Simulation summary

* Y8PtGe3Te4 (R-3m), neutral Ge vacancy, 32-atom cell: r²SCAN density of states within about 0.4 eV of the Fermi energy 0.491 states/eV per atom
* WTi2Si2C5 (R3m), neutral W-on-Si antisite (site 1 of 2), 40-atom cell: r²SCAN (remark: doubtful: the average over energy may be far from the value at the Fermi level itself, and can even change the other way) density of states within about 0.4 eV of the Fermi energy 0.301 states/eV per atom
* Hf15TiIr8 (R-3m): GGA-PBEsol density of states within about 0.4 eV of the Fermi energy 0.926 states/eV per atom
* Y10Ga3Bi3 (P-62m), substitutional Zr on the Y site (next to 3 Bi, 2 Ga and 10 Y), 1 out of 20: r2SCAN+SOC density of states within about 0.4 eV of the Fermi energy 0.632 states/eV per atom